Compound  Symmetry  System  Theory  Average isomer shift relative to Ru metal [mm/s]
Sc-Nb-Ru compound ScNb2Ru3  P4/mmm  Mössbauer hyperfine parameters of 99Ru  DFT (r2SCAN)  -0.01